Crystal, Case, Method, Remark, Result
reaction Ru(CH2CHCHCH2)(CO)3(g) + 3 CH3OH(g) → Ru(s) + CH2CHCHCH2(g) + 6 HCHO(g), -, r²SCAN+rVV10//rev-vdW-DF2, "this method missed its lab check, putting depositions too far uphill", electronic reaction energy 5.64 eV; reaction free energy with each gas at 1 bar (200 °C) 3.02 eV; reaction free energy with each gas at 1 bar (300 °C) 2.58 eV; reaction free energy with each gas at 1 bar (400 °C) 2.14 eV
"methyl-terminated amorphous SiO2 with residual OH (2.8 Si-CH3 and 1.4 OH per nm²), a model of SiOCH", "inhibitor layer of hexamethyldisilazane (bound by SiMe3(NHSiMe3) + H* → SiC3H9* + SiC3H11N), A = 1.45 nm² per cell", r²SCAN+rVV10, this method missed its lab check on layers' densities and losses; another form might fill its gaps; one patch of a glass that a learned potential made; the slab may have a lower form, reaction energy per added molecule (from 0 to 0.7 per nm²) -0.82 eV; reaction energy per added molecule (from 0.7 to 1.4 per nm²) 0.40 eV